Calculated properties

Within DFT (r2SCAN), Ga_In + H near the interface of amorphous HfO₂ on amorphous In₂O₃ (3.1 Å from interface 1 on the amorphous In₂O₃ side) (remark: one site in one model; a metastable level in HSE06; the glass itself may hold the carrier; involves a charge at which the stack's own anions bond to each other; the same calculation in HSE06 missed its lab check) is found to have a transition level above valence band of amorphous In2O3 (+3/+2) of 1.08 eV.